DFT results

## β-Si3N4(0001) (6.0 NH2/nm², 6.0 NH/nm²), N atom (in C4H12N2Sb; bonded to 2 C and Sb; one of 2 alike) of the adsorbed product of the step N-H* + Sb(NMe2)3 → N-Sb(NMe2)2* + HNMe2, coverage 0.67 per nm²
r²SCAN ΔSCF on r²SCAN+rVV10 geometries results
remark: its lab check passed, but had no case like this; the product may have lower forms; less sure, as electrons probably drifted into a level that the hole pulls down
N 1s BE (vs. E_vac of the adsorbate-free surface, one-point calibration to experiment): 402.23 eV
N 1s BE shift from the substrate signal: 1.81 eV
final-state relaxation term in BE(N 1s) − BE(substrate N 1s): 0.28 eV